Simulation summary

With DFT (PBEsol), we obtain for wurtzite ZnS doped with 16.7% Cd on the cation sites (fully relaxed, one Zn40Cd8S48 SQS, uniform switching through the layered hexagonal (P6_3/mmc) structure) (remark: not checked against measurements) a polarisation switching barrier of 314.0 meV per formula unit, a relative energy of the reversed state (initial state = 0, dopants not redistributed) of 0.1 meV per formula unit and a P_s = ΔP/2 along the c axis of 62.4 μC/cm². Calculations on Hf0.5Zr0.5O2, polar orthorhombic phase (Pca21) ((011) epitaxial film, biaxial strain of -3%, alloy modelled by one Hf16Zr16O64 SQS, spatially uniform switching by oxygen transit through the metal planes, via Pbcm) with DFT (PBEsol) (remark: not checked against measurements; the band's highest image may be no saddle) yield a polarisation switching barrier of 130.5 meV per formula unit. Calculations on Hf0.25Zr0.75O2:Y (Pca2₁, 12.5% cation-site substitution, 3.12% of O sites vacant for charge balance) (σ = 0, Zr21Hf7Y4O62 SQS (one configuration), lowest path found for P reversal of 32 f.u., no constraint on the path) with DFT (PBEsol) (remark: not checked against measurements; a more distorted form of the stress-free polar phase is lower) yield a polarisation switching barrier of 9.8 meV per formula unit. Calculations on ZrO2, polar orthorhombic phase (Pca21) ((101) film, equibiaxial strain -1%, lowest known unconstrained path from this search for polarization switching in 32 f.u.) with HSE06 on r2SCAN+rVV10 geometries (remark: not checked against measurements; its saddle is one of uniform reversal) yield a polarisation switching barrier of 42.2 meV per formula unit.